First-principles data

Crystal & System & Theory & r(W–O), ligand alcohol [Å] & Length of the bond between W and the carboxyl O of the ligand [Å] & Minimum W–oxo bond distance [Å] & Maximum W=O distance [Å] & W–O distance to the hydroxido ligand [Å] & Bond length R(W–OH₂) [Å] \\
\hline
[WO₂(C₃H₄O₃)(OH)(H₂O)]⁻(aq) & distorted octahedral, singlet, ligand bound by 1 alcohol O and 1 carboxyl O; ligand, in any protonation state: L-lactate & B3LYP-D4/C-PCM with no outer waters & 1.950 & 2.172 & 1.741 & 1.754 & 1.946 & 2.431 \\